[Hf(C3H2O4)(OH)4]²⁻(aq) + C3H4O4(aq) ⇌ [Hf(C3H2O4)2(OH)2]²⁻(aq) + 2 H2O, ligand, in any protonation state: malonate by r²SCAN-D4/SMD//B3LYP-D4 with no outer waters (remark: not checked against measurements, and ωB97M-V/SMD's mean absolute error on binding constants is 9.3 log units) → log K value for the reaction at 25 °C 15.1
self-trapped holes (a peroxide at charge +2) in amorphous In-Ga oxide (In:Ga = 1:5), mean over sites at the top of the valence band by HSE06 (relaxed in HSE06) (remark: a learned potential made the glass; not checked against measurements, and a related check on crystals missed) → defect correlation energy U_eff -0.45 eV
(2×2)-O/Ru(0001) (0.25 ML, hcp hollow), C atom (bonded to 2 H and 2 F) of intact adsorbed CH2F2, coverage 0.99 per nm² by r²SCAN on r²SCAN+rVV10 geometries → Bader effective charge of carbon in the ground state 1.08 e, net Bader charge of the core-ionized carbon atom, core-hole charge included 0.09 e, Bader electrons gained by the adsorbate upon core-hole creation (overestimates the charge transfer) 0.44
wurtzite Al0.67Sc0.33N with Hf on 4.17% of the cation sites and C on 4.17% of the anion sites, stress-free, one quasi-random Al30Sc16Hf2C2N46 cell, uniform polarization reversal through the layered hexagonal structure by PBEsol (remark: the same calculation in r2SCAN+rVV10 missed its lab check; real films switch at far lower fields) → Ec,int from the path's maximum slope, forward direction 7.7 MV/cm, Ec (intrinsic, max. path slope, backward) 6.9 MV/cm
2H-AlN, Ge–O defect pair (Ge(Al)–O(N)), charge +1, spin 1/2, about Cs symmetry, nucleus: Ge with 3 N at 1.89 to 1.90 Å, part of the defect and with the most spin by PBEsol on HSE06 geometries (remark: this charge is never the stable one) → ⁷³Ge quadrupolar coupling constant -10.2 MHz, spin density integrated over the atom's Voronoi cell 0.395 electrons
transition state for gas-phase ligand exchange between Co(CH2CHCH2)(CO)3 and SiH2I2 to give CoI(CO)3 and SiH2ICH2CHCH2, triplet path by ωB97X-D3(BJ) → magnitude of the imaginary wavenumber 208 cm⁻¹, sum of Hirshfeld charges on the atoms of the first reactant 0.09 e, net spin population on the first reactant fragment 1.87
a-In2O3, In atom (bonded to 6 O; to 5 O without the defect; 2.83 Å from the defect) at interstitial H (charge -1; as a hydroxyl; nearest metals In at 2.5 Å, In at 2.6 Å, In at 2.8 Å, In at 2.8 Å and In at 3.0 Å) by LAK on r²SCAN geometries (remark: such values missed their lab check, which had only other elements; a learned potential made the glass; it may ionize in a larger cell; metals trap two of the electrons, and in HSE06 such forms are almost never as stable as charge +1; includes a lasting rearrangement of the glass) → QCC C_Q for In-115 307 MHz
Nb2O5 (amorphous), reaction Nb-O + HCl → Nb-Cl + H-O of one molecule with one Nb-O bond, mean over 2 typical bonds by r²SCAN+rVV10 (remark: this method missed its lab check on reaction energies; a learned potential made the glass; the search is unsure in glasses with a metal; many such bonds gave no path; at some sites the attacked bond doesn't fully break; at some sites it includes a lasting rearrangement of the glass) → reaction energy relative to the gas-phase molecule and the pristine glass (negative = exothermic) 0.08 eV
Ni growth on Ni(111) by thermal ALD, half-cycle A: NiCl2, half-cycle B: SiH4, doses: 10 Pa for 2 s then 100 Pa for 10 s, with 5 s purges by a mean-field microkinetic model on r²SCAN+rVV10//rev-vdW-DF2 (worse than guessing on published processes) (remark: this model missed its lab check; growth may be false or begin too cold, as the functionals may put it too far downhill; some by-products' volatility is assumed; no growth of Ni, with solid Si favoured) → net growth per cycle (GPC) of Ni at 100 °C 0.00 atoms/nm²
Ca-doped polar orthorhombic ZrO2 (Pca2₁) with Ca on 6.25% of cation sites and charge-compensating vacancies on 3.12% of O sites, (001) film at +2% biaxial strain, one quasi-random Zr30Ca2O62 cell by r²SCAN+rVV10 (remark: the polar phase is strongly distorted) → average Bader charge per Ca atom 1.60 e, average Bader charge per Zr atom 2.69 e, average Bader charge per O atom -1.35 e
near-interface trivalent silicon (two Si back bonds, one O back bond), HfO2 on Si(001), 0.4 Å into the Si from interface 1, the upper (001) face of Si against HfO2, total charge 0, reaction: Si-F + H2O → Si-OH + HF by RPBE (remark: one path at one site in one model; an end point may not be fully relaxed; not checked against measurements) → relative energy of the initial configuration (zero: neutral passivated defect alone + gaseous H2O) 0.89 eV, final-state energy relative to the isolated neutral passivated site and gas-phase H2O 1.39 eV
α-cristobalite SiO2(101) with 4.9 single silanols per nm², reaction O-Cu(hfac)* + N2H4 → O-Cu(NHNH2)* + Hhfac (co-reactant's ligand exchange; following O-H* + Cu(hfac)2 → O-Cu(hfac)* + Hhfac; the grafted Cu is bonded to one O of the surface), 1.63 nm² cell by r²SCAN+rVV10 → TS bond length of the longer of the two Cu–O bonds that are cleaved 2.44 angstrom, lower bound on the imaginary vibrational wavenumber of the transition state 187 cm⁻¹